{"formula": "HfRe2", "sg": "P63/mmc, no. 194", "xc": "r²SCAN", "plasmonic figure of merit −ε′/ε″ at 450 nm": 0.01, "reflectivity R(λ = 450 nm) [%]": 54, "polarization-dependent reflectance difference (450 nm) [points]": 6}